DFT results

Calculations on IrBiTe in P213 with M06-HF yield a calculated band gap of 4.98 eV. Calculations on Ca2LaInSe3S in Pm with r2SCAN yield an energy of formation of -1.90 eV/atom.